Crystal	Symmetry	Method	Remark	Result
Ti-Rh-Ga compound Ti₆Rh₇Ga₁₆	Fm3̄m	DFT-r2SCAN	-	Ti 3d contribution to N(E_F) in states per eV per Ti atom 1.14; Rh 4d contribution to N(E_F) in states per eV per Rh atom 0.39; Ga 4s contribution to N(E_F) in states per eV per Ga atom 0.018; Ga 4p contribution to N(E_F) in states per eV per Ga atom 0.21
copper zinc nickel fluoride CuZnNiF₆	P4₂nm	r²SCAN+U	elastically unstable	stiffness matrix element C11 114 GPa; stiffness matrix element C12 94.1 GPa; stiffness matrix element C13 103 GPa; stiffness matrix element C33 199 GPa; stiffness matrix element C44 -36.9 GPa; stiffness matrix element C66 95.2 GPa
lithium yttrium titanium sulfide Li₃Y₃TiS₈	R3̄m	r²SCAN + SOC	-	spin splitting of the valence band 0.00 meV; valence-band spin-splitting constant 0.00 eV Å; magnitude of the conduction-band spin splitting 0.00 meV; conduction-band spin-splitting coefficient α 0.00 eV Å
5H-CaAlSi	P6̄m2	DFT-r2SCAN	-	Re(ε) at 633 nm 5.4; optical dielectric constant (imaginary part, 633 nm) 9.6
ZnCoO(PO₄)	P1̄	r²SCAN+U	-	per-atom electron population of the occupied O(2p) states 5.1; DOS-weighted average of E − E_VBM over occupied O 2p states -3.44 eV
terbium thulium sulfide TbTmS₄	Cm	DFT-r2SCAN	-	electron effective mass m_e* at 7° to [101̄] 0.21 mₑ; electron effective mass along b 0.80 mₑ; electron effective mass m_e* at 18° to [101] 1.1 mₑ
C₁₃H₁₈ClNO₂S	P1̄	r²SCAN+rVV10 shifted to the HSE06 gap	-	refractive index at 589 nm for light polarized at 51° to a 1.61; n(589 nm) at 34° from the b axis 1.76; refractive index at 589 nm for light polarized at 41° to a 1.81
CdAl₄Sb₄S	R3m	DFT-HSE06	-	computed lowest direct bandgap 1.35 eV; computed energy gap including spin-orbit interaction 1.13 eV; computed E_g^dir (with SOC) 1.13 eV
barium monoxide (BaO)	P6₃/mmc	DFT-r2SCAN	-	m*_DOS (electrons) 1.4 mₑ; 300 K effective density of conduction-band states N_C 4.2e+19 cm^-3; CB1–CB2 separation 0.00 eV; hole effective mass 4.3 mₑ; m*_DOS,h 9.1 mₑ; effective DOS N_v (T = 300 K) 6.9e+20 cm^-3
T-Mg₃Mn₂Al₁₈	-	DFT-r2SCAN	-	density of states at the Fermi energy 0.37 per eV per atom
C₁₆H₄₀CuN₁₄	I4/m	r²SCAN+rVV10	-	electric field gradient V_zz at Cu -2.41 ×10²¹ V/m²; electric field gradient asymmetry η at the copper nucleus 0.00; Cu NQCC (absolute value) 12.8 MHz; max. NQR freq. (Cu) 6.42 MHz
thallium vanadium bromide Tl₄VBr₇	C2/m	r²SCAN+U+rVV10 shifted to the HSE06 gap	-	computed optical absorption onset relative to E_g 0.23 eV; threshold energy for direct absorption of 10 per micrometer 4.04 eV; direct-transition absorption coefficient α(589 nm) 0.93 per μm; η_max of an ideal 0.5 μm thick solar cell (direct transitions only) 21.8 %
magnesium cadmium arsenide Mg₂CdAs₂	P3m1	r²SCAN + SOC	-	spin splitting of the valence band 36 meV; magnitude of the conduction-band spin splitting 0.00 meV; conduction-band spin-splitting coefficient α 0.29 eV Å
bismuth gallium telluride BiGaTe	Pm	r²SCAN+rVV10	-	dE_g/dP -124 meV/GPa; computed band gap volume deformation potential 2.51 eV; computed volume deformation potential of the minimum direct band gap 1.80 eV; inverse volume compressibility 20.3 GPa
silver phosphide AgP₁₅	P1̄	r²SCAN+rVV10	-	electron effective mass along a direction 30° from [100] 0.62 mₑ; effective mass m_n* for electrons 20° away from the c axis 0.90 mₑ; electron effective mass at 28° from the normal to the ac plane 1.7 mₑ
sodium protactinium niobium nitride Na₃Pa₂NbN₆	C2/m	DFT-r2SCAN	-	avg. Bader charge (Na) 0.85 e; avg. Bader charge (Pa) 2.51 e; avg. Bader charge (Nb) 2.39 e; avg. Bader charge (N) -1.66 e
ErTmO2Se	P21/m	DFT-r2SCAN	4f levels left out	energy above the hull (EAH) 0.0 meV atom⁻¹; density ρ 8.38 g cm⁻³
rubidium magnesium rhodium fluoride RbMgRhF₆	Imma	DFT-HSE06	-	computed lowest direct bandgap 3.80 eV; computed energy gap including spin-orbit interaction 3.70 eV
lanthanum yttrium zirconium nitride LaY₂ZrN₄	P2/m	DFT-r2SCAN	-	Zr NQCC (absolute value) 19.5 MHz; max. NQR freq. (Zr) 5.78 MHz
Ca-Ni-Ga compound CaNi₂Ga	R3̄m	DFT-r2SCAN	-	imaginary part of the interband dielectric function at 0.5 eV 11; imaginary part of the interband dielectric function at 0.75 eV 6.6; imaginary part of the interband dielectric function at 1 eV 13; imaginary part of the interband dielectric function at 1.25 eV 16; imaginary part of the interband dielectric function at 1.5 eV 10; imaginary part of the interband dielectric function at 2 eV 11
thulium rhodium boride TmRhB₄	Pbam	DFT-r2SCAN	-	per-atom electron population of the occupied Tm(5d) states 2.0; occupied Tm 5d band centre relative to E_F -4.65 eV; per-atom electron population of the occupied Rh(4d) states 7.9; occupied Rh 4d band centre relative to E_F -4.02 eV; per-atom electron population of the occupied B(2p) states 2.5; occupied B 2p band centre relative to E_F -4.99 eV
Sr-Cu-Al compound Sr₂CuAl₇	P4̄m2	DFT-r2SCAN	metallic, and in good metals electrons carry most of the heat	K/G 1.73; v_l 5.71 km s⁻¹; shear-wave speed c_s 3.27 km s⁻¹; average sound velocity 3.63 km s⁻¹; T_Debye 390 K; minimum phonon thermal conductivity 0.89 W/m-K
zinc tungstate (ZnWO₄)	C2/c	r²SCAN+rVV10	-	stiffness matrix element C46 -2.2 GPa
Ni4ZnGa3	P4/mmm	DFT-r2SCAN	-	electric field gradient V_zz at Ni 0.63 ×10²¹ V/m²; electric field gradient asymmetry η at the nickel nucleus 0.94; Ni NQCC (absolute value) 2.48 MHz; max. NQR freq. (Ni) 1.41 MHz; electric field gradient V_zz at Zn -0.21 ×10²¹ V/m²; electric field gradient asymmetry η at the zinc nucleus 0.00